According to DFT-PBEsol, Ni (Im-3m) has a net magnetization of 0.5 Bohr magnetons per atom. In the lab, Ni (bcc, Im-3m) shows a saturation moment per atom of 0.52 μB (film, grown on GaAs(100), thickness up to 3.5 nm).
At the DFT-r2SCAN level, VCrF₆ (R3̄, No. 148) shows a net magnetization of 0.6 Bohr magnetons per atom.
At the DFT (LDA) level, dhcp cobalt metal(0001) (9.9 Å thick film) shows a net magnetization of 1.6 Bohr magnetons per atom.
According to optB88-vdW, CoCu (P4/mmm, No. 123) has a net magnetization of 0.8 Bohr magnetons per atom.
According to rev-vdW-DF2, a (110)-oriented slab of metallic rhodium (Rh) (roughly 8 Å in thickness, outermost Rh sites occupied by Fe) has a net magnetization of 1.2 Bohr magnetons per atom.
At the DFT (LDA) level, the (110) surface of KMnFeAs2 (Cmme) (4.9 Å film) shows a net magnetization of 0.9 Bohr magnetons per atom.
According to DFT (LDA), RhCo(101̄0) (R3̄m, No. 166) (5.3 Å thick film) has a net magnetization of 1.1 Bohr magnetons per atom.
At the HSEsol level, Mn₂CoZnF₈ (P2/m, No. 10) shows a net magnetization of 1.1 Bohr magnetons per atom.
At the DFT-r2SCAN level, CoCrSi₂ (P2₁, No. 4) shows a net magnetization of 0.2 Bohr magnetons per atom.
At the DFT-PBEsol level, B2 FeCo (Pm-3m) shows a net magnetization of 2.3 Bohr magnetons per atom. In the lab, it shows a saturation moment per atom of 2.4 μB (nearly complete atomic order).
At the DFT-PBEsol level, a (100)-oriented slab of Fe₄Ni (approximately 12 Å thick, {211} in cubic notation, with ruthenium replacing the outermost iron) shows a net magnetization of 1.6 Bohr magnetons per atom.
At the DFT-r2SCAN level, a 2D form of HfZrVTe₆ (Cm, No. 8) (2 ML) shows a net magnetization of 0.2 Bohr magnetons per atom.
According to DFT-PBEsol, Zr₂Ti₂VN₅(010) (Imm2, No. 44) (4.4 Å thick film) has a net magnetization of 0.0 Bohr magnetons per atom.
According to DFT (LDA), a 2D form of MnPtS₄ has a net magnetization of 0.5 Bohr magnetons per atom.
At the DFT-PBE level, Fe₃CoB₂(110) (Fmm2, No. 42) (3.6 Å thick film) shows a net magnetization of 1.3 Bohr magnetons per atom.
According to DFT-PBEsol, the (111) surface of awaruite (FeNi₃) (8.1 Å thick film) has a net magnetization of 1.2 Bohr magnetons per atom.
According to DFT (LDA), TiCo (Pm3̄m, No. 221) has a net magnetization of 0.0 Bohr magnetons per atom.
According to DFT-PBE, a (110)-oriented slab of IrCuAl₂ (roughly 8 Å in thickness, outermost Al sites occupied by Ti) has a net magnetization of 0.0 Bohr magnetons per atom.
According to PBE+D2, FeCo₂ (P3̄m1, No. 164) has a net magnetization of 1.9 Bohr magnetons per atom.
At the optB88-vdW level, CoRhAl2 (P4/mmm) shows a net magnetization of 0.0 Bohr magnetons per atom.
According to DFT-PBEsol, Co₆Fe₄NiPt (Fmm2, No. 42) has a net magnetization of 1.7 Bohr magnetons per atom.
At the DFT-PBE level, Co2PtNi (Cmmm) shows a net magnetization of 1.1 Bohr magnetons per atom.
According to DFT-PBEsol, ordered Ba₀.₅Sr₀.₅MnO₃ (P6̄m2, No. 187) (remark: not the ground state) has a net magnetization of 0.6 Bohr magnetons per atom.
At the PBE+D3(BJ) level, a 2D form of vanadium(IV) sulfide (VS₂) (P6₃/mmc, No. 194) (4 ML) shows a net magnetization of 0.3 Bohr magnetons per atom.
According to DFT-PBE, a (11-20) film of TaN (about 10 Å thick, with V for the outermost Ta) has a net magnetization of 0.2 Bohr magnetons per atom.
At the DFT-PBEsol level, the (001) surface of FeCo4 (C2/m) (5.3 Å film) shows a net magnetization of 1.9 Bohr magnetons per atom.
At the RPBE level, the (010) surface of β-FeB (Pnma) (8.8 Å film) shows a net magnetization of 0.7 Bohr magnetons per atom.
At the rev-vdW-DF2 level, Cr₂SbBr₂I (Pmm2, No. 25) shows a net magnetization of 1.1 Bohr magnetons per atom.
According to DFT-PBEsol, Fe₂GaN (P2₁, No. 4) has a net magnetization of 0.5 Bohr magnetons per atom.
According to DFT-PBEsol, Ru2CoRh3 (P3m1) has a net magnetization of 0.2 Bohr magnetons per atom.
According to WC, Fe₂CoNi (P4/mmm, No. 123) has a net magnetization of 2.0 Bohr magnetons per atom.
According to DFT-PBEsol, a (100)-oriented slab of YMnAl (approximately 10 Å thick, indexed in the ordered unit cell, with Pb on the outermost Al sites) has a net magnetization of 0.8 Bohr magnetons per atom.